First-principles data

Compound & Space group & Case & Method & Remark & Result \\
\hline
HfZr3Ti3Al & P3m1 & - & r²SCAN & - & cell volume per atom 20 Å^3/atom \\
Ag3AsO3 & R3c & - & GGA-PBEsol & - & lowest optical phonon frequency at Γ (imaginary shown as negative) 47.76 1/cm \\
ZrZn2Sb & I-4m2 & - & HSEsol & - & calculated bandgap energy 0.0 eV \\
YPd5Al4 & P4/mmm & at the lattice parameters of ScPd5Al4 & HSE03 & doubtful & electronic density of states near the Fermi level (within about 0.2 eV) 0.321 states/eV per atom \\
Ba2GeF8 & C2/m & - & GGA-PBEsol & - & formation energy -3.3 eV/atom \\
Sc2PdSb3 & P-4m2 & ε_biax = +1.5% in the (001) plane & r²SCAN & doubtful & strain energy Es 4.667 meV per atom \\
Pb3STe2 & P-3m1 & - & GGA-PBEsol & - & θD from the mean sound velocity 195.4 K \\
Ag3VSe4 & Imm2 & - & MACE-MPA-0 (machine-learned potential) & - & cell volume per atom 28 Å^3/atom \\
Ca2MnZnO2SeS & P3m1 & - & HSE & - & cell volume per atom 19 Å^3/atom \\
TaCuTe5 & Cmcm & - & rev-vdW-DF2 & doubtful: it includes the strain energy of another functional's geometry & formation energy -0.2 eV/atom \\
PdSe & P63/mmc & - & r²SCAN & - & electronic density of states near the Fermi level (within about 0.2 eV) 0.488 states/eV per atom \\
KVN2 & Fd-3m & - & GGA-PBEsol & without LO-TO splitting & highest optical phonon frequency at Γ 1089 1/cm \\